When Si(100) with a ScGe overlayer is calculated with r2SCAN with HSE06 band edges, the electron injection barrier is 0.04 eV and the hole injection barrier is 1.08 eV.
We ran r2SCAN with HSE06 band edges on GaN(0001) with a LaRh3 overlayer (remark: this method failed its lab check) and found that its electron injection barrier is 0.76 eV and its hole injection barrier is 2.40 eV.